Simulation summary

MgMnAu6 [C2/m]
functional: r²SCAN
shear modulus G: 31.6 GPa
Young's modulus: 87.8 GPa
Poisson's ratio (μ): 0.39
mass density: 15.3 g/cm3
bulk modulus B: 132 GPa
Ranganathan–Ostoja-Starzewski anisotropy index: 0.65

C8H5Mn2NO8 [P-1]
functional: r²SCAN+rVV10
shear modulus G: 14.4 GPa
Young's modulus: 38.0 GPa
Poisson's ratio (μ): 0.32
mass density: 2.44 g/cm3
bulk modulus B: 31.3 GPa
Ranganathan–Ostoja-Starzewski anisotropy index: 3.0

Fe2CoGe [P4/mmm]
functional: r²SCAN
shear modulus G: 69.0 GPa
Young's modulus: 179 GPa
Poisson's ratio (μ): 0.30
mass density: 8.27 g/cm3
bulk modulus B: 145 GPa
Ranganathan–Ostoja-Starzewski anisotropy index: 1.5

SrRuO4 [I4_1/amd]
functional: r²SCAN
shear modulus G: 18.4 GPa
Young's modulus: 50.4 GPa
Poisson's ratio (μ): 0.37
mass density: 4.21 g/cm3
bulk modulus B: 63.6 GPa
Ranganathan–Ostoja-Starzewski anisotropy index: 5.9

Mg8InSn4 [Pm-3m]
functional: r²SCAN
shear modulus G: 17.3 GPa
Young's modulus: 46.0 GPa
Poisson's ratio (μ): 0.33
mass density: 3.96 g/cm3
bulk modulus B: 44.9 GPa
Ranganathan–Ostoja-Starzewski anisotropy index: 0.21

SrIrCuZn [R3m]
functional: r²SCAN
shear modulus G: 29.7 GPa
Young's modulus: 78.4 GPa
Poisson's ratio (μ): 0.32
mass density: 8.00 g/cm3
bulk modulus B: 68.4 GPa
Ranganathan–Ostoja-Starzewski anisotropy index: 3.0

Sr2FeVO6 [P4/mmm]
functional: r²SCAN+U
shear modulus G: 102 GPa
Young's modulus: 254 GPa
Poisson's ratio (μ): 0.25
mass density: 5.39 g/cm3
bulk modulus B: 166 GPa
Ranganathan–Ostoja-Starzewski anisotropy index: 0.03

Ni2PtTe6 [C2/m]
functional: r²SCAN+rVV10
shear modulus G: 30.5 GPa
Young's modulus: 77.4 GPa
Poisson's ratio (μ): 0.27
mass density: 8.49 g/cm3
bulk modulus B: 48.5 GPa
Ranganathan–Ostoja-Starzewski anisotropy index: 2.1